[vdW-DF-cx] GaLa3O [#123]: N(E) within ~0.2 eV of EF = 0.937 states/eV per atom
[HSE06] Al2Fe3GaNi3Ta3 [#44] (remark: doubtful: it includes the strain energy of another functional's geometry): mixing energy relative to TaFeNiAl and TaFeNiGa in the F-43m structure = -0.373 meV/atom
[optPBE-vdW] C3HfTi2 [#164], 15 GPa: volume = 12.3 Å3/atom
[PBEsol] Ba2IO5 [#5], keeping the Sr2O5I lattice: frequency of the lowest Γ-point optical mode (negative values denote imaginary frequencies) = 66.49 cm^-1
[r2SCAN] AuMnS2 [#166] (remark: doubtful: it relaxed to a cell whose proportions differ from the given one's by over 8%): frequency of the lowest Γ-point optical mode (negative values denote imaginary frequencies) = 84.44 cm^-1
[LDA] Cl4Cs2I2Sn [#139]: average electron effective mass = 0.31 m₀
[PBEsol] BaCaH2O2At2 [Cm]: mean electronic dielectric constant ε∞ = 3.973, directionally averaged long-wavelength refractive index = 1.993
[N12] CdP2Si [#122], +1% uniaxial strain parallel to [100]: strain energy = 0.490 meV/atom, σ_uniaxial (tensile > 0) = 0.860 GPa
[LDA] Cd2Cs2Po2S [#12], +3% uniaxial strain parallel to [001]: computed VBM–CBM gap = 0.93 eV
[PBEsol] FrNbSe4Tl2 [#121]: hole effective mass mh* harmonically averaged over directions = 0.553 m₀, G_Hill = 6.11 GPa, VRH Young's modulus = 16.54 GPa, second-order elastic constant C11 = 52.10 GPa, second-order elastic constant C12 = 9.71 GPa, second-order elastic constant C13 = 6.10 GPa
[MACE-MPA-0 (machine-learned potential)] Ga2Te3 [#44]: volume = 32.6 Å3/atom
[PBEsol] IrPt2Zn [#65]: resistivity ρ at 300 K = 8.5 uOhm cm
[r2SCANh] Sr2TaNbF14 [Pm], -1.5% biaxial strain in the (001) plane: computed minimum direct energy gap = 6.565 eV
[r2SCAN] OTe5Zn6 [#6]: mass density = 5.702 g/cm3, mean nearest-neighbour (NN) spacing = 2.412 angstrom, a-axis lattice constant = 7.178 angstrom, b lattice parameter = 4.195 angstrom, unit-cell edge length c = 10.39 angstrom, lattice angle β of the conventional cell = 103.2 °
[PBEsol] Mg3STe2 [#44]: highest phonon frequency at q = 0 for the cell used in the calculation = 324.9 cm^-1
[SCAN+rVV10] TeP2O6F2 [P-3]: formation energy = -2.16 eV/atom
[PBEsol] F6HgPd [#148]: G_Hill = 11.38 GPa, VRH Young's modulus = 29.89 GPa, second-order elastic constant C11 = 37.85 GPa, second-order elastic constant C12 = 12.06 GPa, second-order elastic constant C13 = 25.67 GPa
[PBEsol] AgAuRu4Y6 [#139]: N(E) within ~0.4 eV of EF = 0.517 states/eV per atom, highest phonon frequency at q = 0 for the cell used in the calculation = 214.3 cm^-1, mixing energy relative to Y3Ru2Au and Y3Ru2Ag in the P4/mmm structure = -0.462 meV/atom
[r2SCAN] Li2NaP2Sc [#164]: frequency of the lowest Γ-point optical mode (negative values denote imaginary frequencies) = 102.0 cm^-1, mean electronic dielectric constant ε∞ = 10.24, directionally averaged long-wavelength refractive index = 3.199
[HSE06] Gd3RbS6Tl2 [#12]: average electron effective mass = 0.68 m₀
[HSE06] InNb4Pd [#10]: computed VBM–CBM gap = 0.00 eV
[GW (G0W0 from HSE06)] Al2SnTe [#122]: computed VBM–CBM gap = 1.87 eV
[mBJ] Cl6InSb [#149] (remark: doubtful): average electron effective mass = 1.81 m₀
[EAM (force field)] FeTi4 [#87], 3 GPa: volume = 15.8 Å3/atom